First-principles data

Crystal & Space group & Case & Theory & Remark & Result \\
\hline
a-GaZnO (Ga:Zn = 2:1) & - & O atom (bonded to 2 Ga and 1 Zn at 1.83 to 2.05 Å), pristine structure from quench run 2 & LAK on r²SCAN geometries & such values missed their lab check; a learned potential made the glass & oxygen-17 quadrupolar coupling C_Q 4.58 MHz \\
Mg,O-codoped wurtzite GaN with 8.33% of the cation sites occupied by Mg and 8.33% of the anion sites by O & - & 0 GPa, Ga44Mg4N44O4 quasirandom supercell, single configuration, one polar domain & r2SCAN & not checked against measurements & C11 338 GPa; C12 129 GPa; C13 95 GPa; C33 363 GPa; C44 90 GPa \\
α-aluminium oxide & - & C(Al)-v(Al), charge 0, spin 1, about C1 symmetry, nucleus: C with 3 O at 1.28 to 1.29 Å, part of the defect, 6.52 Å from the atom with the most spin & HSE06 & the ground state is unsure & ¹³C Fermi contact term a 0.00 MHz; ¹³C anisotropic hyperfine parameter b (A∥ = a + 2b) 0.36 MHz; Voronoi spin population of the atom 0.000 electrons \\
polar orthorhombic (Pca21) ZrO2 with Sr on 3.12% of the cation sites and compensating vacancies on 1.56% of the O sites & - & (111) film at +3% biaxial strain, one quasi-random Zr31SrO63 cell, uniform polarization reversal through the tetragonal structure & r²SCAN+rVV10 & not checked against measurements; the tetragonal structure is distorted; the reversed state isn't stable & barrier to the t-phase 9.9 meV per formula unit \\
polar Pca2₁ phase of Hf0.5Zr0.5O2 with 3.12 cat.% Al and 3.12 cat.% Ta & - & zero external stress, single Hf15Zr15AlTaO64 SQS cell, concerted ferroelectric switching via tetragonal geometry & PBEsol & the same calculation in r2SCAN+rVV10 missed its lab check; real films switch at far lower fields & theoretical intrinsic coercivity from the steepest slope of the polarization-reversal path, forward 13.1 MV/cm; E_c,int from the path's maximum slope, backward direction 11.9 MV/cm \\
amorphous In-Ga-Zn oxide (In:Ga:Zn = 5:1:3) & - & Ga atom (neighbours O at 1.89, 1.89, 1.99 and 2.02 Å; H at 1.71 Å; nearest metal In at 3.01 Å; 1.71 Å from the defect) at an O vacancy holding one H (charge +1; as H on metal; the missing O was bonded to 1 Ga and 2 Zn; nearest metals Ga at 1.8 Å, Zn at 2.0 Å, Zn at 2.3 Å, Zn at 2.9 Å and Zn at 3.2 Å) & HSE06 ΔSCF on r²SCAN geometries & not checked against measurements; a learned potential made the glass; without the cell's charged background, about 0.2 eV higher per unit of positive charge & Ga 2p binding energy relative to the average for gallium in the defect-free film 0.66 eV \\
amorphous HfO2 with 6.7 OH per nm² & - & band of the O-H stretch of hydrogen-bonded OH bonded to two Hf (the lower in wavenumber of 2 such; one mode per cell), 1.2 nm² cell & PBEsol & such values missed their lab check in r2SCAN+rVV10; one small patch, and a learned potential made the glass & wave number (harmonic) 2319 cm^-1 \\
oxygen vacancy in amorphous indium–gallium–zinc oxide (In:Ga:Zn atomic ratio 2:3:1) & - & S8 (174-atom structural model) & DD-PBE0 & a learned potential made the glass; not checked against measurements; corrected for the glass's own relaxation & long-range migration barrier from the lowest-energy site, charge state +2 1.20 eV \\
amorphous phosphosilicate with a 1:8 phosphorus-to-silicon atom ratio (represented by Si32P4O74) & - & reaction Si-O + H2 → Si-H + H-O of one molecule with one Si-O bond, attack on the Si of an SiO4 unit at one 1.63 Å bond chosen for a low saddle point, leaving O shared by 2 Si with a bridging angle of 132° & r²SCAN on r²SCAN+rVV10 geometries & the same calculation in r2SCAN+rVV10 missed its lab check on reaction energies; the glass is a bond-switching model & energy of the product minus that of the free molecule plus the empty glass 0.90 eV \\
clean Si(001)-2×1 with a single P atom at the nearest non-bonded equivalent surface site & - & reaction SiH2Cl2(g) → SiHCl2* + H* (dissociative adsorption) at the two atoms of one dimer (bare Si and bare Si), surface supercell of 2.36 nm² & transition-state theory on HSE06-D3(BJ)//r²SCAN+rVV10 & r2SCAN+rVV10 missed its lab check on barriers & log10[k(800 °C)/s⁻¹], starting from the adsorbed state 10.2; log10[k(1000 °C)/s⁻¹], starting from the adsorbed state 10.4 \\
molybdenum & Im-3m, no. 229 & rhodium diffusing by the vacancy mechanism, substituting for Mo, as a complex with a vacant Mo site & RPBE on r²SCAN geometries & not checked against measurements & E_m (3D) 1.16 eV; energy of the highest solute–vacancy exchange transition state above the lowest-energy solute–vacancy pair 0.78 eV; impurity–vacancy binding energy (positive if attractive) 0.50 eV \\
fcc Cu(111) / 1 atomic plane of bcc W(110) / fcc Cu(111) junction & - & bottom-up layer order, 9:7:9 surface meshes in the common cell, largest strain 1.7%, in-plane misorientation of close-packed rows 7° between layers 1 and 2 and 7° between layers 2 and 3, crystal axes of the two leads aligned & RPBE & the same calculation in r2SCAN missed its lab check; an idealized interface & work of adhesion between the W and the upper Cu 3.40 J/m^2 \\
amorphous In-Ga-Zn-O (In:Ga:Zn = 4:2:3) & - & O atom (neighbours Zn at 2.06 Å (which has 4 O), In at 2.14 Å (6 O), In at 2.15 Å (6 O), In at 2.20 Å (5 O)), pristine structure from quench run 1 & r2SCAN & not checked against measurements; a learned potential made the glass & O 1s binding energy shift in the initial-state approximation, relative to the O mean in the pristine film 0.20 eV \\
B1-SrO/B1-BaO (111) superlattice & - & 2/1 cation-plane sequence, zero-stress P-3m1 structure, pseudocubic axis convention a ≤ b ≤ c & PBEsol & the same calculation in PBEsol on the r2SCAN+rVV10 structure missed its lab check & optical dielectric constant ε_opt (E ∥ a) 4.05; optical dielectric constant along the b axis 4.05; optical-frequency dielectric constant for E ∥ c 4.05 \\
(Ga + Cl)-doped rutile TiO2 (8-f.u. cell, 1 Ti replaced with Ga, 1 O replaced with Cl) & - & space group Cm, lowest-energy configuration sampled, fully relaxed at zero pressure, a ≤ b in the parent rutile frame & r²SCAN+rVV10 & this method missed its lab check; the cell is polar, so this may be a frozen ferroelectric's response; undoped rutile TiO2 comes out much too soft & a-axis soft-mode frequency 53 cm^-1; soft-mode frequency ω_s in the b direction 53 cm^-1; ω_soft (E ∥ c) 125 cm^-1; relative contribution of the soft mode to the lattice dielectric constant along a 0.37; soft-mode fraction of the ionic dielectric constant along b 0.37; fractional soft-mode contribution to ε_ion along c 0.36 \\
otherwise clean GaAs(001)-c(4×4)β & - & reaction C2H5* → H* + C2H4(g) (β-hydride elimination; the group's β H atom goes to a surface As atom that is bonded to its site) at the two atoms of one dimer (As-C2H5 and bare As), middle dimer in its block, cell area 1.28 nm² & r²SCAN+rVV10 & the saddle covers only part of the step & zero-point energy correction to the activation energy -0.23 eV \\
amorphous Si3N4 surface with 4.3 NH2 nm⁻² and 4.3 NH nm⁻² & - & reaction [CH3O3S]* + Ru(tmm)(CO)3 → [CH3O3S]Ru(tmm)(CO)2* + CO (Ru(tmm)(CO)3 = tricarbonyl(trimethylenemethane)ruthenium) at a full inhibitor layer of methanesulfonic acid (bound by MeSO3H + NH2* → CH3SO3* + NH3; 3.4 per nm²), less one molecule per cell,, supercell area of 1.16 nm² & optB88-vdW//r²SCAN+rVV10 & not checked against measurements; an unconfirmed saddle; its edge-sharing tetrahedra may be unusually reactive; one patch of a glass that a learned potential made; the slab has a lower form & TS energy relative to separated reactants 1.04 eV; energy barrier with respect to the adsorbed state 1.88 eV \\
isolated Ru atom on substrate-free single-layer h-BN with a 21.8° misorientation tilt boundary of pentagons and heptagons having homonuclear B-B bonds & - & - & r²SCAN+rVV10 & this method missed its lab check & E_sheet + E_free atom − E_sheet+atom at the most stable site 1.90 eV; transition-state energy for penetration relative to the free atom 0.65 eV; most favorable site energy measured from bulk ruthenium 4.77 eV; E_f of the penetration transition state (μ_Ru = bulk Ru) 7.32 eV; lowest-energy-site energy with respect to an adatom on the pristine monolayer -1.02 eV; transition-state energy for passing through the sheet, relative to an adatom on the pristine sheet 1.54 eV \\
RhSi & Pnma & Si vacancy & PBEsol + defect scattering theory & not checked against measurements; only the initial slope, as a whole at.% may add far less & Δρ_0,avg/c in the dilute limit 287 μΩ cm per at.% \\
vacant O site with H introduced at the defect near the boundary between HfO2 and (001)-oriented Si & - & 0.3 Å into the amorphous HfO2 from interface 1, the upper (001) face of Si against HfO2 & r2SCAN & one site in one model; a lower structure may be missing; the passivant doesn't stay bonded at the defect; the defect moves or rebonds away from this site; not checked against measurements & binding energy of H relative to a free H atom (positive if bound), charge state +2 before and after binding 3.93 eV \\
α-quartz silicon dioxide & - & point defect Li(i), total magnetic moment 0 μB for q = +1 and 1 μB for q = 0 & DD-r²SCAN & one charge is never the lowest (negative U); such values missed their lab check & vertical absorption energy for exciting an electron from the defect at charge 0 to the conduction band 4.64 eV; photon energy of vertical emission on hole capture at charge 0, if radiative 5.94 eV \\
Ir single atom on freestanding graphene with a V_6 hole (one C6 ring removed) edged by 6 substitutional O atoms & - & - & RPBE on r²SCAN+rVV10 geometries & the same calculation in r2SCAN+rVV10 missed its lab check; a lower state that displaces an atom of the sheet isn't counted & E_sheet + E_free atom − E_sheet+atom at the most stable site 1.34 eV; lowest-energy-site energy with respect to an adatom on the pristine monolayer -0.69 eV \\
polar orthorhombic (Pca21) ZrO2 with Mn on 6.25% of the cation sites and compensating vacancies on 3.12% of the O sites & - & stress-free, one quasi-random Zr30Mn2O62 cell, single domain, axis 1 the long one and 3 along the polarization as counted from fluorite & r2SCAN & not checked against measurements & piezoelectric charge constant d33 -1.0 pm/V; piezoelectric charge constant d31 -3.2 pm/V; piezoelectric charge constant d32 -3.4 pm/V; piezoelectric charge constant d15 -3.4 pm/V; piezoelectric charge constant d24 8.4 pm/V; d33,f piezo coefficient of a clamped thin film (c-axis direction) -3.04 pm/V \\
the gas-phase dissociative ionization e⁻ + GeFI3 → GeI3⁺ + F + 2 e⁻ & - & - & B2GP-PLYP-D3(BJ)//ωB97X-D3(BJ) & not checked against measurements & thermodynamic threshold energy at 0 K 12.27 eV \\
amorphous In-Ga-Zn-O (In:Ga:Zn = 1:3:6) & - & O vacancy (charge +1; the missing O was bonded to 1 Ga and 3 Zn; nearest metals Zn at 1.8 Å, Zn at 2.1 Å, Zn at 2.3 Å, Ga at 2.7 Å and Zn at 2.9 Å) & LAK on r²SCAN geometries & not checked against measurements; a learned potential made the glass; this form is never the stable one in HSE06 & rms width of the whole ESR spectrum from In, Ga and H hyperfine coupling 2.8 mT; standard deviation of the full EPR spectrum due to In, Ga and H hyperfine splittings excluding the largest-contributing nucleus 1.7 mT; spin-density participation ratio normalised to a cell of about 150 atoms 0.048 \\
a free-standing (110) film of 8 cation layers cut from polar orthorhombic (Pca21) Hf0.5Zr0.5O2 & - & polar axis c, Hf and Zr in alternate planes, with 3 NH3 taken up on each face per 37 Å² cell & LDA on r²SCAN+rVV10 geometries & not checked against measurements & surface formation energy (mean of both faces, relative to the crystal and free NH3 at 0 K) -0.03 J/m^2; energy measured from the monoclinic (P21/c) bulk and a reservoir of free NH3 at 0 K 34.9 meV per cation; energy of the uncleaved crystal above the bulk monoclinic phase (space group P21/c) 43.9 meV per cation; adsorption energy per NH3 relative to the bare film (negative if favorable) -1.390 eV \\
clean m-ZrO2(-111) & - & surface Zr atom (bonded to 6 O, and to Cl of the adsorbate; 1.4 Å below the adsorbate-free surface's top heavy atom; one of 4 alike) beside intact adsorbed HfCl4, adsorbed at a surface density of 0.75 × 10¹⁴ per cm² & r²SCAN on r²SCAN+rVV10 geometries & partly dissociated, with a bond stretched by over 18% & net Bader charge of the zirconium atom in the ground state 2.63 e; Bader charge on Zr in the core-hole state, including the charge of the hole 2.66 e; difference between the highest and lowest initial-state Zr 3d5/2 shifts of like atoms 0.22 eV \\
first transition state in the aqueous cleavage of the B-O bond of B(OH)2-OSi(OH)3 (a cluster model of borosilicate glass) by acid hydrolysis with H3O⁺ & - & 3 further explicit waters, etchant at 1 mol/L, associative path; at this point: B-O forms & B3LYP-D4/C-PCM & - & boron–oxygen separation along the bond to the leaving group 1.392 Å; modulus of the imaginary frequency ω_i 230 cm^-1; interatomic distance r(B-O) for the developing bond 2.009 Å; angle of the bond being formed to the leaving-group bond 97 deg \\
substitutional N at the O site in a-InGaZnO with In:Ga:Zn = 2:1:2 & - & O site with d(O–Zn) = 1.97 Å and d(O–In) = 2.04, 2.09 Å in the defect-free cell & HSE06 (relaxed in HSE06) & a learned potential made the glass; not checked against measurements, and a related check on crystals missed; one site in one model & effective two-electron correlation energy (U_eff) 0.68 eV \\
breaking of the B–F bond of [B(OH)F2-F]⁻(aq) by a water molecule with the aid of HF & - & reactants plus 3 explicit H2O, etchant conc. 1 M, dissociative mechanism & ωB97M-V/SMD//B3LYP-D4 & this method missed its lab check & G_rel of the reactant complex (RC) at 25 °C, with the infinitely separated reactants set to zero 20.0 kJ/mol; Gibbs energy of the first transition state relative to the separated reactants (B-F breaks and H transfer, 25 °C) 76.1 kJ/mol; Gibbs free energy of the intermediate (bond cleaved, nothing in its place) relative to the separated reactants at 25 °C 73.3 kJ/mol; Gibbs free energy change from the separated reactants to the product complex at 25 °C 39.0 kJ/mol \\
gas-phase reaction SnF4(py) → SnF4 + pyridine & - & py: pyridine & PBE0-D3(BJ) & not checked against measurements & bond dissociation enthalpy at 298 K 122.2 kJ/mol; reaction entropy at a temperature of 298 K and a pressure of 1 bar 152 J/(mol K) \\
bare Si0.5Ge0.5(100), with buckled dimers (p(2×2)) & - & C atom (in C3H9Si; bonded to 3 H and Si; one of 3 alike) of reacted SiMe3Cl (split into C3H9Si (on Ge) and Cl (on Si)), coverage 0.82 per nm² & r²SCAN on r²SCAN+rVV10 geometries & one random arrangement of the alloy; other products may be lower & net Bader charge of the carbon atom in the ground state -0.72 e; Bader charge on C in the core-hole state, including the charge of the hole -1.39 e; ΔN_Bader of the adsorbate (core-hole state minus ground state, overestimates charge transfer) 0.36; difference between the highest and lowest initial-state C 1s shifts of like atoms 0.11 eV \\